DFT results

perovskite gadolinium scandate by PET-OMat corrected by r2SCAN, by classical dynamics → mean linear thermal expansion coefficient from 300 to 1200 K by molecular dynamics with a DFT-corrected potential 10.5 10⁻⁶/K
antiperovskite Eu₃PbO by r2SCAN → largest local moment 6.69 μB, magnetic polarization J 1.92 T, absolute value of the spin polarization at EF 96 %, magnetic energy difference ΔE = E_other − EFM (lowest-energy other order) 22 meV per magnetic atom
Sr3Ni4Zn4 in Immm, (411) surface, no spin by r2SCAN → electron work function 2.41 eV
iron boride (Fe₅B₃) in No. 140 by PBEsol+DMFT at 600 K with a fixed double counting → percentage of magnetic-ion-derived states at the poorer edge of the DMFT gap Eg, reported as 0 if Eg is zero or set by a wide band 0.00 %, average long-lived magnetic moment of the Fe atoms from DMFT 1.02 μB
double perovskite NiMnSc₂O₆, couplings: orders, transition: Curie, tesla: 5 by UppASD on a fit to orders in r2SCAN+U → maximum magnetic entropy change for a field change of 5 T 19.6 J/(kg K), peak volumetric MCE entropy change (ΔB = 5 T) 99 mJ/(cm³ K)
lead gallium oxide (PbGa₂O₄) in No. 40 by r2SCAN → ε∞ (r2SCAN) 3.86
tantalum iron germanide (TaFeGe) in No. 62, (101) slab, without spin polarization by PBEsol → electron work function 4.30 eV
Zr₂TcIr intermetallic in No. 225 by r2SCAN → density 11.14 g/cc, energy above the convex hull of competing phases -65 meV/atom, atomization energy per atom 6.97 eV/atom, Fermi-level density of states 0.22 per eV per atom
Fe₆Zn₅ intermetallic in No. 12 by r2SCAN → shear modulus 50 GPa, Young's modulus E 131 GPa
TiVC2 in R-3m by r2SCAN → heat of formation -0.77 eV/atom
δ′-SrSiO3 in P21/c by r2SCAN, harmonic → r2SCAN frequency of the lowest optical mode at Γ (negative values denote imaginary frequencies) 56 1/cm, r2SCAN frequency of the highest-lying Γ phonon before the LO-TO correction 1069 1/cm, r2SCAN frequency of the softest cell-doubling mode (imaginary shown as negative) 38 1/cm, frequency of the leading phonon instability in r²SCAN (negative, 0 if no mode is unstable) 0 1/cm, ω_max (r2SCAN) 1096 1/cm, mean vibrational frequency from the r²SCAN functional 433 1/cm
copper manganite in No. 141 by r2SCAN → magnetic moment per atom 0.00 μ_B/atom
La2ZnNiO6 in R-3 by r2SCAN+U → volume per atom 11.5 Å^3/atom
half-Heusler ZrRhSb by HSE06 → computed lowest direct bandgap 2.51 eV, computed band gap with SOC 1.50 eV
strontium nitride in No. 164 by r2SCAN → compression modulus 20 GPa
GeTe2 in I-42d by AFQMC on cohesion (against r2SCAN+rVV10) → AFQMC correction to E_coh -0.09 eV/atom